Q: What does r2SCAN give for Li4FeH6 [Im-3m]?
A: The nearest neighbours (Fe–H) is 1.60 Å and the nearest neighbours (Li–H) is 2.03 Å.

Q: What does r²SCAN+rVV10 give for C24H24CuN6O14S2 [P-1]?
A: The nearest neighbours (C–S) is 1.74 Å and the nearest neighbours (N–Cu) is 1.93 Å.

Task: estimate the r2SCAN result for Ir3RuSc2Si4 [P-4m2].
Answer: nearest neighbours (Ir–Si) 2.32 Å, nearest neighbours (Ru–Si) 2.37 Å and nearest neighbours (Sc–Si) 3.10 Å

Q: What does r2SCAN give for AlMoB4 [Immm]?
A: The nearest neighbours (B–B) is 1.69 Å, the nearest neighbours (Al–B) is 2.37 Å and the nearest neighbours (Mo–B) is 2.38 Å.

Task: estimate the r2SCAN result for Sc3Ag3Au2 [P-62m].
Answer: nearest neighbours (Sc–Au) 2.79 Å and nearest neighbours (Ag–Ag) 2.86 Å

Task: estimate the r²SCAN+rVV10 result for LiNaBr2 [I-42d].
Answer: nearest neighbours (Li–Br) 2.52 Å and nearest neighbours (Na–Br) 2.81 Å

Q: What does r2SCAN give for SnAg2CaF8 [P2/m]?
A: The nearest neighbours (Sn–F) is 1.97 Å, the nearest neighbours (Ca–F) is 2.24 Å and the nearest neighbours (Ag–F) is 2.36 Å.

Task: estimate the r²SCAN+U+rVV10 result for NiRbCsCl4 [P21/m].
Answer: nearest neighbours (Ni–Cl) 2.25 Å, nearest neighbours (Rb–Cl) 3.29 Å and nearest neighbours (Cs–Cl) 3.49 Å

Q: What does r²SCAN+rVV10 give for Rb4OSe [Fddd]?
A: The nearest neighbours (Rb–O) is 2.78 Å and the nearest neighbours (Rb–Se) is 3.36 Å.

Q: What does r2SCAN give for La8NiIr3Au4 [R-3m]?
A: The nearest neighbours (La–Ir) is 2.90 Å, the nearest neighbours (La–Ni) is 2.92 Å and the nearest neighbours (La–Au) is 3.15 Å.

Task: estimate the r2SCAN result for Al2Ni6Er3 [Im-3m].
Answer: nearest neighbours (Ni–Al) 2.44 Å and nearest neighbours (Er–Ni) 2.74 Å

Q: What does r2SCAN give for AlCuCoHf [F-43m]?
A: The nearest neighbours (Co–Al) is 2.65 Å, the nearest neighbours (Hf–Co) is 2.65 Å and the nearest neighbours (Hf–Cu) is 2.65 Å.

Q: What does r²SCAN+rVV10 give for PbTl4I6 [Pbam]?
A: The nearest neighbours (Pb–I) is 3.19 Å and the nearest neighbours (Tl–I) is 3.38 Å.

Q: What does r²SCAN+rVV10 give for Y6Ge2BiSe3 [C2/m]?
A: The nearest neighbours (Y–Ge) is 2.85 Å, the nearest neighbours (Y–Se) is 2.89 Å and the nearest neighbours (Y–Bi) is 3.02 Å.

Q: What does r²SCAN+rVV10 give for La5Bi4Se [Immm]?
A: The nearest neighbours (La–Se) is 3.17 Å and the nearest neighbours (La–Bi) is 3.25 Å.

Q: What does r2SCAN give for Hg3CaF8 [Pm-3m]?
A: The nearest neighbours (Ca–F) is 2.36 Å and the nearest neighbours (Hg–F) is 2.40 Å.

Q: What does r2SCAN give for Ca3Ni2In5 [P4/mbm]?
A: The nearest neighbours (Ni–In) is 2.70 Å, the nearest neighbours (Ca–Ni) is 3.03 Å and the nearest neighbours (Ca–In) is 3.19 Å.

Task: estimate the r2SCAN result for Sn3AuCa2 [Fmmm].
Answer: nearest neighbours (Au–Sn) 2.63 Å and nearest neighbours (Ca–Sn) 3.47 Å

Q: What does r2SCAN give for Mg4NiRh [P4/mmm]?
A: The nearest neighbours (Mg–Ni) is 2.65 Å and the nearest neighbours (Mg–Rh) is 2.65 Å.

Task: estimate the r²SCAN+rVV10 result for Eu4KS5 [C2/m].
Answer: nearest neighbours (Eu–S) 2.84 Å and nearest neighbours (K–S) 3.07 Å

Task: estimate the r2SCAN result for Cr2Na2O7 [P-1].
Answer: nearest neighbours (Cr–O) 1.60 Å and nearest neighbours (Na–O) 2.32 Å

Q: What does r2SCAN give for GaNbTaC [P63mc]?
A: The nearest neighbours (Ta–C) is 2.17 Å, the nearest neighbours (Nb–C) is 2.19 Å and the nearest neighbours (Ta–Ga) is 2.82 Å.

Q: What does r2SCAN give for In5Sc3 [Cmmm]?
A: The nearest neighbours (Sc–In) is 3.06 Å.

Task: estimate the r²SCAN+rVV10 result for BiNa2RbCl6 [R3].
Answer: nearest neighbours (Bi–Cl) 2.69 Å, nearest neighbours (Na–Cl) 2.73 Å and nearest neighbours (Rb–Cl) 3.17 Å